monoclinic HfO₂, Si–Si complex (Si(Hf)–Si(Hf)), charge -1, spin 1/2, about C1 symmetry, nucleus: O with 3 Hf at 2.11 to 2.21 Å, 2.59 Å from the atom with the most spin; PBEsol on HSE06 geometries (remark: this charge is never the stable one); isotropic ¹⁷O hyperfine coupling a: -35.8 MHz; axial ¹⁷O hyperfine coupling b (A∥ = a + 2b): -6.38 MHz; quadrupole coupling eQVzz/h of ¹⁷O: 0.82 MHz; net spin on the atom (in its Voronoi cell): 0.061 electrons